Calculated properties

The reaction RuEt(CO)2* + H2 → RuH(CO)2* + C2H6 on TiN(111), with a full layer of O in the places of the next N, and H on one O in three, carrying the product of O-H* + RuCpEt(CO)2 → O-RuEt(CO)2* + CpH (slab cell with a surface area of 0.93 nm²) was studied in r2SCAN+rVV10 (remark: the precursor's own reaction is doubtful), where its d$_{TS}$(H–C) of the bond formed in the reaction equals 1.44 Å, its d$_{TS}$(Ru–H) of the bond formed in the reaction equals 1.67 Å, its transition-state distance of the cleaved H-H bond equals 1.17 Å, its Ru–C separation at the saddle point for the bond that breaks equals 2.27 Å, its TS imaginary frequency (lower bound) equals 994 1/cm and its ZPE correction to the transition-state energy, relative to the separated reactants equals 0.13 eV.